formula & space group & case & functional & remark & result \\
\hline
Se2 Te2 Ti1 Zr1 & P3m1, #156 & neutral antisite Te on the Se sublattice (next to 3 Zr), 24-site supercell & rev-vdW-DF2 & - & electronic density of states near the Fermi level (within about 0.4 eV) 0.449 states/eV per atom \\
Hf2ZrIrN & Cmcm & Ru substituting for Ir, 1 in 6 & OFR2 & - & electronic density of states near the Fermi level (within about 0.4 eV) 0.523 states/eV per atom \\
WTiMo2S8 & Imm2 & neutral S-on-Mo antisite, 24-atom cell & r²SCAN & - & electronic density of states near the Fermi level (within about 0.4 eV) 0.366 states/eV per atom \\
Ba3CaSr2Fe2O12 & P-4 & - & vdW-DF & doubtful & electronic density of states near the Fermi level (within about 0.4 eV) 0.491 states/eV per atom; spin polarization near the Fermi level -58.19 % \\